When the band of the torsion of OH bonded to Zr (one mode per cell) at the reacting site before the step Zr-O-H* + HfCl4 → Zr-O-HfCl3* + HCl (earlier: ZrCl4 binds at O-H and loses Cl as HCl, then H2O replaces the grafted group's Cl with OH, releasing HCl (three times)) on α-cristobalite SiO2(101) with 4.9 single silanols per nm² (1.6 nm² cell) is calculated with r²SCAN+rVV10 (remark: such values missed their lab check in r2SCAN+rVV10; less sure, as it couples to atoms that were held), the harmonic vibrational frequency is 440 cm^-1 and the harmonic frequency with H replaced by D is 330 cm^-1. When an extra Rh atom in borosilicate glass with four B to 15 Si (charge +1, Fermi level at mid-gap, mean over cells' lowest sites) is calculated with DD-PBE0 on r²SCAN geometries (remark: not checked against measurements; the glass is a bond-switching model), the solution energy relative to an isolated Rh atom is -1.90 eV. When the reaction Al* + F* + CH3OH(g) → Al(OCH3)* + HF(g) at a top Al atom (originally bonded to 3 N and 3 F) on (0001) surface of AlN with an F : top-Al ratio of 3 : 4 (simulation cell with a 1.33 nm² cross-section parallel to the surface) is calculated with ωB97M-V//r²SCAN+rVV10 (remark: not checked against measurements; the polar slab has an unscreened field), the ΔE_rxn for the ligand-uptake step is -0.11 eV. When the reaction Ta(NH3)Cp2* → Ta(NH3)(Cp)* + (Cp)* on N-terminated ε-TaN(10-11) is calculated with r²SCAN+rVV10//rev-vdW-DF2 (remark: this method puts whole depositions too far uphill), the ΔrE for separately adsorbed species is -0.88 eV.